Q: What does PBEsol on HSE06 geometries give for the N–Sn complex (N_O–Sn_Ga) in monoclinic IGZO (P2/m, No. 10) (Ga and Zn ordered in rows, charge +1, spin 1/2, on the O site with 2 Ga and 2 Zn at a mean 2.03 Å, about C1 symmetry, nucleus: Sn with 4 O at 1.96 to 2.14 Å and 1 N at 2.03 Å, part of the defect, 2.03 Å from the atom with the most spin)?
A: The net spin on the atom (in its Voronoi cell) is -0.005 electrons.

Q: What does rev-vdW-DF2//PBE0-D3(BJ) give for the gas-phase reaction AlH2(CH3CH(CH3)O) → AlH2(CH3) + CH3CHO (remark: the same calculation in ωB97M-V missed its lab check on main-group barriers; the saddle lies below the separated products)?
A: The activation enthalpy at 298 K (one step) is 140.5 kJ/mol.

Q: What does PBEsol on rescaled r2SCAN geometries give for a freestanding 1.1 nm (100) film of tetragonal copper dialuminide (I4/mcm, No. 140) ([010] transport at 300 K, 11-atomic-layer slab with two Al-terminated surfaces, each cleaved 1.09 Å above the underlying Al layer) (remark: not checked against measurements)?
A: The ballistic conductance per width is 12.7 G₀/nm, the ballistic conductance per cross-sectional area is 0.894 ×10¹⁵ S/m², the ratio to the bulk's ballistic conductance per area is 0.937 and the ratio to the bulk's conductivity (at the same constant relaxation time) is 0.824.

Q: What does transition-state theory on ωB97M-V//r2SCAN+rVV10 give for the reaction [C5H9O2]* + HfCl4 → Cl* + [C5H9O2]HfCl3 at a full inhibitor layer of pivalic acid (bound by tBuCOOH + NH2* → C5H9O2* + NH3; 3.4 per nm²) on amorphous Si3N4 with 4.3 NH2 and 4.3 NH per nm² (1.16 nm² cell, gas at 10 Pa) (remark: not checked against measurements; from a constrained structure, not a true saddle; its edge-sharing tetrahedra may be unusually reactive; one patch of a glass that a learned potential made; the slab has a lower form; with estimated vibrations)?
A: The log10 of the rate constant of the reaction from the adsorbed state in s⁻¹ (250 °C) is -23.2.

Task: estimate the r2SCAN+rVV10 result for ZrO2:Y (Pca2₁, 18.8% cation-site substitution, 4.69% of O sites vacant for charge balance) (relaxed lattice parameters and positions (zero stress), one Zr26Y6O61 SQS, no configurational averaging) (remark: the polar phase is strongly distorted; a more distorted form of the stress-free polar phase is lower).
Answer: effective coordination number of Y 6.4, mean bond length of Y 2.277 Å, effective coordination number of Zr 6.5, mean bond length of Zr 2.143 Å, effective coordination number of O 3.4 and mean bond length of O 2.161 Å

Task: estimate the PBEsol on rescaled r2SCAN geometries result for a freestanding 0.8 nm (0001) film of hexagonal molybdenum phosphide (P-6m2, No. 187) (5 atomic planes, Mo termination on each side, ordered H adsorption on the top surface at 5.5 atoms nm⁻², [1-100] transport at 300 K) (remark: not checked against measurements; functionals differ widely on its moments).
Answer: ballistic conductance per width (Fermi level shifted by -0.2 eV) 8.14 G₀/nm, ballistic conductance per width (Fermi level shifted by -0.1 eV) 8.59 G₀/nm, ballistic conductance per width (Fermi level shifted by +0.1 eV) 6.93 G₀/nm and ballistic conductance per width (Fermi level shifted by +0.2 eV) 6.35 G₀/nm

Q: What does RPBE give for pseudomorphic Os/Ta(110) (remark: the same calculation in r2SCAN+rVV10 missed its lab check on wetting)?
A: The energy per atom to add monolayer 1 from the unstrained bulk metal (negative if it wets) is 0.10 eV, the energy per atom to add monolayer 2 from the unstrained bulk metal is 0.92 eV, the energy per atom to add monolayer 3 from the unstrained bulk metal is 0.53 eV, the change in surface energy from the first monolayer, against the bulk metal is 0.19 J/m², the binding energy per atom of the first monolayer against free atoms (positive if bound) is 7.50 eV and the energy per atom to bury the first monolayer under the substrate's top layer is -0.15 eV.

Q: What does DFT (PBEsol) give for polar orthorhombic (Pca21) Hf0.5Zr0.5O2 with Ga on 12.5% of the cation sites and compensating vacancies on 3.12% of the O sites (stress-free, one quasi-random Hf14Zr14Ga4O62 cell, single domain, axis 1 the long one and 3 along the polarization as counted from fluorite) (remark: not checked against measurements)?
A: The elastic constant C11 is 305 GPa, the elastic constant C22 is 347 GPa, the elastic constant C33 is 353 GPa, the elastic constant C23 is 121 GPa, the elastic constant C13 is 94 GPa and the elastic constant C12 is 120 GPa.

Q: What does r2SCAN+rVV10 give for a surface Hf atom (bonded to 7 O; 2.2 Å below the surface's top heavy atom; one of 3 alike) of hydroxyl-covered monoclinic HfO2(-111) with OH densities of 2.3 nm⁻² (terminal) and 2.3 nm⁻² (bridging)?
A: The shortest bond length Hf-O is 2.07 Å and the longest bond length Hf-O is 2.24 Å.

Task: estimate the PBEsol + Landauer transport result for Ni at the Σ3 (112) coherent twin (symmetric tilt about [1-10]) in bcc Mo (Mo-site substitution, solute areal density 1.37 nm⁻²) (remark: the same calculation in r2SCAN missed its lab check on pure metals' clean boundaries; may not be converged).
Answer: specific resistance added to the clean boundary's 0.039 fΩ m², specific resistance 0.688 fΩ m², mean electron reflection probability 46.0 % and Landauer conductance per area 0.6695 ×10¹⁵ S/m²

Task: estimate the r2SCAN+rVV10 result for ZrO2 (Pca2₁) doped with Ce at 6.25% of the cation sublattice ((001) film, ε_xx = ε_yy = 0%, single SQS cell (Zr30Ce2O64)).
Answer: volume per cation site 34.38 Å³, mean polar displacement of the anions from their fluorite sites 0.279 Å and mean in-plane stress (positive if tensile) 0.0 GPa

Q: What does transition-state theory on r2SCAN+rVV10 (no better than guessing on published processes) give for the initial uptake of tricarbonyl(trimethylenemethane)ruthenium after the inhibitor (dimethylamino)trimethylsilane (100 Pa; a full layer wherever it stays) on bare Ru(0001) versus amorphous InGaZnO4 with 6.9 OH per nm² (precursor at 10 Pa) (remark: this method missed its lab check on sticking probabilities; first steps on ideal surfaces, not a film's selectivity; one patch of a glass that a learned potential made; the slab has a lower form; this approach missed its lab check on selectivity; uptake on InGaZnO4 is rough; uptake on Ru(0001) is rough)?
A: The log10 of the uptake rate on Ru(0001) over that on InGaZnO4 (150 °C) is 25.7, the log10 of the uptake rate on Ru(0001) over that on InGaZnO4 (250 °C) is 20.6 and the log10 of the uptake rate on Ru(0001) over that on InGaZnO4 (350 °C) is 17.2.

Task: estimate the ωB97X-D3(BJ) result for gaseous TiF(NMe2)⁻ (doublet, anion of: (dimethylamido)fluorotitanium).
Answer: Ti-F distance 1.850 Å, Ti-N distance 1.959 Å and F-Ti-N angle 138 degrees

Q: What does r2SCAN+rVV10 give for a C atom (in C2H7O3Si; bonded to 3 H and O; one of 2 alike) of the adsorbed product of the step O-Si(nPr)(OMe)2* + H2O → O-Si(OH)(OMe)2* + C3H8 (earlier: Si(nPr)(OMe)3 binds at O-H and loses OMe as MeOH) on α-cristobalite SiO2(101) with 4.9 single silanols per nm² (coverage 0.61 per nm²) (remark: the product may have lower forms)?
A: The bond length C-H is 1.09 Å, the bond length C-O is 1.43 Å and the height above the adsorbate-free surface's top heavy atom is 1.7 Å.

Task: estimate the DFT-LDA result for wurtzite Al0.67Sc0.33N with B on 8.33% of the cation sites ((0001) film at +1% biaxial strain, one quasi-random Al28Sc16B4N48 cell, single domain) (remark: not checked against measurements).
Answer: elastic constant C11 295 GPa, elastic constant C12 154 GPa, elastic constant C13 131 GPa, elastic constant C33 160 GPa and elastic constant C44 106 GPa

Q: What does RPBE ΔSCF on r2SCAN+rVV10 geometries give for a C atom (bonded to H, C and N; one of 2 alike) of gaseous 1,3-dimethylimidazol-2-ylidene (IMe) (free gas-phase molecule)?
A: The core-level C 1s binding energy (from the vacuum level, calibrated to one measured line) is 290.78 eV and the core-level C 1s binding-energy shift (relative to C bonded to 4 H in gaseous CH4) is -0.06 eV.

Q: What does DFT (PBEsol) give for a step running parallel to [011] on Al-terminated (100) terraces of cubic nickel monoaluminide (Pm-3m, No. 221) (vicinal (5 -1 1), 10.1 Å terraces, step height one layer, no reconstruction, lowest-energy PBEsol edge termination at mid-range μ, minimum edge CN = 7 on Al, Al deficit of 1 per period vs. bulk plus terraces) (remark: such dipoles came out smaller than the few measured ones)?
A: The step dipole moment per period (positive if it lowers the work function) is -0.163 D.

Q: What does DD-PBE0 give for the F_O defect in a-Ga-Zn-O (Ga/Zn = 2/1) (O site originally coordinated by two Ga at 1.85 and 2.03 Å and two Zn at 2.12 and 2.15 Å) (remark: a learned potential made the glass; not checked against measurements; one site in one model)?
A: The reaction energy of filling the O vacancy (negative if favourable) (from ½F2, charge 0 when empty and +1 when filled, Fermi level at the conduction band minimum) is -3.78 eV and the reaction energy of filling the O vacancy (negative if favourable) (from ½F2, charge +2 when empty and +1 when filled, Fermi level at the conduction band minimum) is -5.52 eV.

Q: What does ωB97M-V/SMD//B3LYP-D4 with no outer waters and a literature proton hydration energy give for the aqueous equilibrium [YF4(H2O)3]⁻ ⇌ [YF4(OH)(H2O)2]²⁻ + H⁺ (remark: this method missed its lab check; the method's mean absolute error on like measurements is 4.1 log units)?
A: The pKa at 25 °C is 14.6 and the standard Gibbs energy of reaction at 25 °C is 83.2 kJ/mol.

Q: What does harmonic transition-state theory on r2SCAN+rVV10//rev-vdW-DF2 give for the elementary step Ti(NH2)I3* → Ti(NH2)I2* + I* at the N/Ti-terminated (100) surface of TiN (remark: the same calculation in rev-vdW-DF2 missed its lab check on barriers; no saddle was found on the path)?
A: The log10 of the forward rate constant in s⁻¹ (200 °C) is 7.3, the log10 of the forward rate constant in s⁻¹ (300 °C) is 8.5, the log10 of the forward rate constant in s⁻¹ (400 °C) is 9.4 and the log10 of the backward rate constant in s⁻¹ (300 °C, per site at unit coverages) is 12.8.

Task: estimate the RPBE result for a single Mo adatom on W(110) with Zr in a quarter of its top layer (remark: the same calculation in r2SCAN+rVV10 missed its lab check on metal adatoms; the added element's arrangement is assumed).
Answer: adsorption energy from the free atom (negative if bound) -5.061 eV

Task: estimate the transition-state theory on rev-vdW-DF2//r2SCAN+rVV10 result for the reaction N-H* + MgCp2 → N-Mg(C5H5)* + CpH (first ligand exchange) on NH2-functionalized Si(100)-(2×1) with one NH2/H pair on each dimer, identically oriented throughout the row (1.18 nm² surface cell) (remark: r2SCAN+rVV10 missed its lab check on barriers).
Answer: log10 of the rate constant of crossing the barrier in s⁻¹ (from the adsorbed state, 100 °C) 4.3, log10 of the rate constant of crossing the barrier in s⁻¹ (from the adsorbed state, 200 °C) 6.2, log10 of the rate constant of crossing the barrier in s⁻¹ (from the adsorbed state, 300 °C) 7.4 and log10 of the rate constant of crossing the barrier in s⁻¹ (from the adsorbed state, 400 °C) 8.2

Task: estimate the r2SCAN+rVV10 result for the reaction B-O + H2 → B-H + H-O of one molecule with one B-O bond in borophosphosilicate glass with three B and two P to 14 Si (modelled as Si28B6P4O75) (mean over 3 typical bonds) (remark: barely checked against measurements; the glass is a bond-switching model; probably about 0.2 eV too low, to judge by coupled cluster on molecules; at some sites the attacked bond doesn't fully break).
Answer: transition-state energy (relative to the free gas and the empty glass) 2.12 eV and activation barrier (from the molecule's lowest state beside the bond) 2.22 eV

Q: What does ωB97M-V//ωB97X-D3(BJ) give for the gas-phase ion-pair formation e⁻ + AlMe(tBu) → AlMe⁺ + tBu⁻ + e⁻ (remark: not checked against measurements)?
A: The thermochemical threshold energy at 0 K is 9.07 eV.